First-principles data

tetragonal LaPtP (I41md) | HSE12s | volume: 21 A^3/atom
tetragonal AgCuCdSiTe4 (I-4) | HSE06 | theoretical band gap: 1.2 eV
orthorhombic NiRh2 (Immm) | PBEsol (remark: without LO-TO splitting) | highest optical phonon frequency at Γ: 234 cm-1
cubic Ta2RuRh (Fm-3m) | SG4 | volume: 16 A^3/atom
In2GaAl2Sb5 (Imm2) | SCAN+rVV10 | enthalpy of formation: -0.2 eV atom⁻¹
cubic perovskite BaMoO3, (001) in-plane biaxial strain of +2.4% | PET-MAD-S 1.6 (machine-learned potential) (remark: without LO-TO splitting) | highest optical phonon frequency at Γ: 542 cm-1
hexagonal InGaBP3 (P63mc), (0001) in-plane biaxial strain of -3% | r2SCAN | volume: 18 A^3/atom
monoclinic Pb4Sn2S2Te3Se (C2) | AM05 | enthalpy of formation: -0.4 eV atom⁻¹
trigonal Ni3Co4Ge2 (P-3m1) | PET-OMat-S (machine-learned potential) (remark: without LO-TO splitting) | highest optical phonon frequency at Γ: 276 cm-1
orthorhombic Ge2Si5C (Cmm2) | PET-OMat-S (machine-learned potential) | volume: 18 A^3/atom
orthorhombic ScV2N2 (Immm) | PBEsol | longitudinal wave velocity of the polycrystalline aggregate: 8.547 km s⁻¹ | transverse sound velocity v_t of the polycrystalline aggregate: 5.012 km s⁻¹ | Debye temperature from elastic constants: 740.1 K
tetragonal PbTiO3 (P4mm) | r2SCAN | lowest zone-center optical phonon frequency (negative if imaginary): 98.84 cm-1 | isotropic average of the lattice thermal conductivity tensor at 300 K: 5.661 W/mK | 300 K lattice thermal conductivity (LTC) transverse to the c axis: 6.483 W/mK | directionally averaged lattice thermal conductivity at 300 K without isotope scattering: 5.675 W/mK; vs experiment: thermal conductivity 2 W/(m K) (single crystal)
Ni3Cu2Pt (C2/m) | SevenNet-0 (machine-learned potential) | Voigt–Reuss–Hill shear modulus: 47.90 GPa | Young's modulus E in the Hill approximation: 132.2 GPa | maximum phonon frequency at Γ (simulation cell): 235.8 cm-1 | NiPt–NiCu mixing energy (R-3m endmembers as reference): -36.47 meV per atom | isotropic Poisson ratio (VRH): 0.380 | longitudinal wave velocity of the polycrystalline aggregate: 4.642 km s⁻¹
Mg3V2O8 (Cmce), +2.4% uniaxial strain along [001] | PBE0 | theoretical direct band gap: 5.747 eV; vs experiment: unstrained Mg3V2O8 (Cmce): optical gap 3.85 eV (fundamental absorption boundary, optical absorption)
orthorhombic TiNbZn (Imm2) | PBEsol | electronic DOS in a window of about ±0.2 eV centered on the Fermi energy: 0.673 states/eV per atom | mean carrier speed at the Fermi energy: 3.623 10⁵ m/s | Voigt–Reuss–Hill shear modulus: 68.00 GPa | Young's modulus E in the Hill approximation: 176.1 GPa | isotropically averaged Drude plasma energy: 4.042 eV | directionally averaged resistivity–mean free path product: 12.45 10⁻¹⁶ Ω m²
CsCl-type PdAl, [110], [001] shear strain component = +2.25% | AM05 | electronic DOS in a window of about ±0.2 eV centered on the Fermi energy: 0.316 states/eV per atom | mean carrier speed at the Fermi energy: 10.37 10⁵ m/s | E(ε) − E(0): 2.111 meV per atom | shear stress: 2.215 GPa
tetragonal MoIr2Al (P4/mmm) | PBEsol+DMFT | highest long-lived on-site d-electron moment in the paramagnetic (PM) phase: 0.074 Bohr magnetons | max. instantaneous d moment: 1.762 Bohr magnetons | QP mass enhancement: 1.074
monoclinic PNO2F6 (C2/m), P = 1 GPa | r²SCAN+D3(BJ) | theoretical direct band gap: 4.264 eV
hexagonal MgZnI2 (P63/mmc) | PBEsol | enthalpy of formation: -0.6 eV atom⁻¹
rhombohedral MgLaLuSiO6 (R3) | HSE06 (remark: doubtful: it includes the strain energy of another functional's geometry) | MgLa2SiO6–MgLu2SiO6 mixing energy (R-3 endmembers as reference): 20.84 meV per atom
cubic TiIrCo4 (F-43m) | r2SCAN (remark: doubtful) | lowest zone-center optical phonon frequency (negative if imaginary): 115.3 cm-1
orthorhombic AlBiO4 (Cmmm) | LDA | enthalpy of formation: -2.0 eV atom⁻¹
Co2Sn3Si (Pn-3m) | PET-OMAD-S (machine-learned potential) | Debye temperature from elastic constants: 308.7 K
trigonal SnGeSiO6 (P312) | HSE06 | C33: 375.7 GPa | C44: 149.7 GPa | isotropic Poisson ratio (VRH): 0.258 | longitudinal wave velocity of the polycrystalline aggregate: 8.562 km s⁻¹ | transverse sound velocity v_t of the polycrystalline aggregate: 4.892 km s⁻¹ | Debye temperature from elastic constants: 762.9 K
hexagonal HfZr2 (P6/mmm), (0001) in-plane biaxial strain of -1.5% | HSE06 | electronic DOS in a window of about ±0.2 eV centered on the Fermi energy: 0.516 states/eV per atom | mean carrier speed at the Fermi energy: 4.106 10⁵ m/s | E(ε) − E(0): 7.941 meV per atom | mean biaxial stress (tension positive): -3.847 GPa
monoclinic Cu2CdSiSTe2Se (Cm) | optB86b-vdW (remark: doubtful: it includes the strain energy of another functional's geometry) | Cu2CdSiSTe3–Cu2CdSiSSe3 mixing energy (Cm endmembers as reference): 15.95 meV per atom
hexagonal AlB2 (P6/mmm), uniaxial [0001] strain of +0.5% | MACE-MPA-0 (machine-learned potential) | volume: 8 A^3/atom
tetragonal ScPS (P4/nmm), cell parameters taken from ScAsS | LDA (remark: without LO-TO splitting) | highest optical phonon frequency at Γ: 274 cm-1
monoclinic Au4SnPbSb4 (C2/m) | PBEsol | volume: 24 A^3/atom
tetragonal CdZn3O4 (P-4m2) | r2SCAN | m_e*: 0.13 m_0
tetragonal K2CsOI (P4/mmm) | r2SCAN | volume: 34 A^3/atom
KNa2CuO2 (I4/mmm) | RPA@r²SCAN | enthalpy of formation: -1.3 eV atom⁻¹